Calculated properties

Calculations on aqueous-phase [TiBr(OH)₃(H₂O)₂] (distorted octahedral, singlet) with ωB97M-V/SMD//B3LYP-D4 with no outer waters yield a Wiberg bond order from Ti to Br of 0.47, a lowest Wiberg bond order from Ti to hydroxide of 0.91, a highest Wiberg bond order from Ti to hydroxide of 1.06, a lowest Wiberg bond order from Ti to water of 0.25 and a highest Wiberg bond order from Ti to water of 0.26.